First-principles data

When the initial uptake of SnCl4 with no inhibitor on (100)-oriented Ge substrate (2×1, every dimer atom bonded to one H) relative to an amorphous SiO<sub>2</sub> substrate (4.1 OH/nm²) (precursor at 10 Pa) is calculated with transition-state theory on r2SCAN+rVV10 (no better than guessing on published processes) (remark: this method missed its lab check on sticking probabilities; first steps on ideal surfaces, not a film's selectivity; one patch of a glass that a learned potential made; the limits are for a further step that takes 1 s or no time; the slab has a lower form; this approach missed its lab check on selectivity; uptake on H-terminated Ge is rough; uptake on SiO2 may be too low), the log10 relative uptake rate (H-terminated Ge vs. SiO<sub>2</sub>, 250 °C, lower limit) is -5.7 and the upper bound of log₁₀ of the uptake rate on hydrogen-terminated germanium relative to SiO<sub>2</sub> at 250 °C is -4.3.